1. InGaZnO4 in a low-density amorphous state at 5.53 g/cm³, O atom (bonded to 1 Ga and 2 Zn; 3.68 Å from the defect) at an O vacancy (charge 0; the missing O was bonded to 2 In and 1 Zn; nearest metals In at 1.6 Å, In at 1.9 Å, Zn at 3.4 Å, Zn at 3.4 Å and Zn at 3.5 Å): r2SCAN (remark: not checked against measurements; a learned potential made the glass; with the core hole its sign may differ) initial-state O 1s binding-energy shift (relative to its element's mean in the defect-free film) -0.11 eV, initial-state O 1s binding-energy shift (relative to the same atom without the defect) -0.09 eV